Computed values

| Formula | Case | Functional | Remark | C_Q(¹⁷O) [MHz] | Quadrupolar asymmetry |
|---|---|---|---|---|---|
| amorphous InGaZnO₄ quenched at 270 K/ps | O atom (bonded to 2 In, 1 Ga and 1 Zn at 1.98 to 2.34 Å), defect-free, quenched sample 6 | DFT (r2SCAN) | such values missed their lab check; a learned potential made the glass | 1.44 | 0.88 |